First-principles data

| crystal | system | functional | remark | d_min(Ta–N) [Å] | longest Ta–N bond [Å] | interatomic distance of the Ta-C bond (substrate to adsorbate) [Å] |
|---|---|---|---|---|---|---|
| bare cubic TaN(100), distorted | surface Ta atom (bonded to 5 N, and to C of the adsorbate; 0.5 Å below the adsorbate-free surface's top heavy atom; one of 2 alike) beside reacted InMe3 (split into CH3In (on Ta) and 2 × CH3 (on Ta)), coverage 0.65 per nm² | r2SCAN+rVV10 | the thin slab distorts; the surface is metastable, as it has a lower form; other products may be lower | 2.17 | 2.34 | 2.23 |